Calculated properties

Ba2Al7Sn (P-4m2), on the lattice of Ba2Ga7Sn
functional: GGA-PBEsol
mean density of states in a window of roughly ±0.2 eV centred on E_F: 0.295 states/eV per atom

Hg2Al2SeTe3 (C2)
functional: r²SCAN
mean density of states in a window of roughly ±0.2 eV centred on E_F: 0.410 states/eV per atom

Pd2Se3 (R-3m), 1 GPa
functional: DFT-LDA
mean density of states in a window of roughly ±0.2 eV centred on E_F: 0.533 states/eV per atom

Pu4As3P (Pm-3m), (001) in-plane biaxial strain of +1.5%
functional: MGGAC
mean density of states in a window of roughly ±0.2 eV centred on E_F: 0.742 states/eV per atom
spin polarisation near the Fermi level: 83.81 %
maximum site-projected spin moment: 4.928 μB

RbHg4Bi3 (P4/mmm)
functional: MN12-L
remark: doubtful
mean density of states in a window of roughly ±0.2 eV centred on E_F: 0.480 states/eV per atom

MnPtNiGa (F-43m)
functional: r²SCAN
mean density of states in a window of roughly ±0.2 eV centred on E_F: 0.599 states/eV per atom
average band velocity magnitude at E_F: 5.068 10⁵ m/s
spin polarisation near the Fermi level: -42.51 %
maximum site-projected spin moment: 3.857 μB

CoAl2Si2 (C2/m)
functional: DFT-LDA
mean density of states in a window of roughly ±0.2 eV centred on E_F: 0.289 states/eV per atom

B2Al2NP3 (P3m1), +1% [11-20] uniaxial strain, lateral dimensions fixed
functional: GGA-PBEsol
mean density of states in a window of roughly ±0.2 eV centred on E_F: 0.127 states/eV per atom
elastic strain energy: 0.893 meV atom⁻¹
σ (uniaxial, tension positive): 2.108 GPa

PtCu5Al4 (P3m1)
functional: r²SCAN
remark: doubtful
mean density of states in a window of roughly ±0.2 eV centred on E_F: 0.288 states/eV per atom

BaRuPF (P4/nmm), +2% uniaxial strain along [100], other dimensions held
functional: revTPSS
mean density of states in a window of roughly ±0.2 eV centred on E_F: 0.312 states/eV per atom

BaSrHg2Sb2 (P-3m1)
functional: LAK
mean density of states in a window of roughly ±0.2 eV centred on E_F: 0.311 states/eV per atom

ZrIrGa5 (P4/mmm), (001) in-plane biaxial strain of -2%
functional: GGA-PBEsol
mean density of states in a window of roughly ±0.2 eV centred on E_F: 0.348 states/eV per atom
mean biaxial stress (tension positive): -4.099 GPa

Co2GaGe (Fm-3m), +1.5% strain applied along the [111] axis
functional: SCAN
mean density of states in a window of roughly ±0.2 eV centred on E_F: 0.323 states/eV per atom
average band velocity magnitude at E_F: 6.196 10⁵ m/s
spin polarisation near the Fermi level: 21.87 %
maximum site-projected spin moment: 0.826 μB
elastic strain energy: 0.711 meV atom⁻¹
σ (uniaxial, tension positive): 1.588 GPa

CaYCu4 (F-43m)
functional: MS-PBEl
mean density of states in a window of roughly ±0.2 eV centred on E_F: 0.554 states/eV per atom

Nb7Ge (I4/mmm), -3% uniaxial strain along [110]
functional: r²SCAN
mean density of states in a window of roughly ±0.2 eV centred on E_F: 1.106 states/eV per atom
elastic strain energy: 5.190 meV atom⁻¹
σ (uniaxial, tension positive): -2.786 GPa

Hf8Ni (I4/mmm), in the unit cell of Ta8Ni
functional: r²SCAN
mean density of states in a window of roughly ±0.2 eV centred on E_F: 1.193 states/eV per atom

NiCu5 (Cmmm), at 5 GPa
functional: r²SCAN
mean density of states in a window of roughly ±0.2 eV centred on E_F: 0.355 states/eV per atom

GeTe3 (P4/mmm)
functional: revTPSS
remark: doubtful
mean density of states in a window of roughly ±0.2 eV centred on E_F: 0.393 states/eV per atom
average band velocity magnitude at E_F: 11.15 10⁵ m/s

Ga4AlN2As3 (R3m), at 15 GPa
functional: DFT-LDA
mean density of states in a window of roughly ±0.2 eV centred on E_F: 0.088 states/eV per atom

cubic perovskite BaFeO3, -2.4% strain applied along the [111] axis
functional: GGA-PBEsol
mean density of states in a window of roughly ±0.2 eV centred on E_F: 0.230 states/eV per atom
spin polarisation near the Fermi level: -22.94 %
maximum site-projected spin moment: 2.818 μB
elastic strain energy: 6.820 meV atom⁻¹
σ (uniaxial, tension positive): -7.346 GPa

HfZrTiRuN4 (P2/m), (001) in-plane biaxial strain of +3%
functional: GGA-PBEsol
mean density of states in a window of roughly ±0.2 eV centred on E_F: 0.729 states/eV per atom
elastic strain energy: 22.19 meV atom⁻¹
mean biaxial stress (tension positive): 11.40 GPa

TiZrN2 (P-6m2)
functional: PBEsol+SOC
mean density of states in a window of roughly ±0.2 eV centred on E_F: 0.287 states/eV per atom
average band velocity magnitude at E_F: 4.166 10⁵ m/s

AuAl (P21/m)
functional: HISS
mean density of states in a window of roughly ±0.2 eV centred on E_F: 0.179 states/eV per atom

PrRhNiPbSb (P4/nmm)
functional: PBEsol+SOC
mean density of states in a window of roughly ±0.2 eV centred on E_F: 2.211 states/eV per atom
maximum site-projected spin moment: 1.967 μB
maximum absolute local orbital moment: 1.761 μB

Pd6Si (P4/mmm), 6 GPa
functional: r2SCAN+SOC
mean density of states in a window of roughly ±0.2 eV centred on E_F: 0.477 states/eV per atom

HfTa (Pm-3m)
functional: GGA-PBEsol
mean density of states in a window of roughly ±0.2 eV centred on E_F: 1.809 states/eV per atom
average band velocity magnitude at E_F: 4.420 10⁵ m/s

infinite-layer SrCuO2 (P4/mmm), +1.5% uniaxial strain along [001], other dimensions held
functional: PBEsol+SOC
mean density of states in a window of roughly ±0.2 eV centred on E_F: 0.182 states/eV per atom
average band velocity magnitude at E_F: 6.673 10⁵ m/s

Cu2HgSnSTe3 (Cm)
functional: r²SCAN
mean density of states in a window of roughly ±0.2 eV centred on E_F: 0.055 states/eV per atom

Y2FeAu (P4/mmm)
functional: HSE
remark: doubtful
mean density of states in a window of roughly ±0.2 eV centred on E_F: 0.445 states/eV per atom
maximum site-projected spin moment: 2.729 μB

Ca2TaPt4Si3 (P-4m2)
functional: MS-B86bl
mean density of states in a window of roughly ±0.2 eV centred on E_F: 0.651 states/eV per atom

Nb2WMo4 (Fmm2)
functional: r²SCAN
mean density of states in a window of roughly ±0.2 eV centred on E_F: 0.523 states/eV per atom

Hf2VGe2 (P4/mbm)
functional: r²SCAN
mean density of states in a window of roughly ±0.2 eV centred on E_F: 0.477 states/eV per atom
G_VRH: 96.95 GPa
modulus of elasticity (Hill average): 241.1 GPa
elastic modulus C11: 260.2 GPa
elastic modulus C12: 114.4 GPa
elastic modulus C13: 102.7 GPa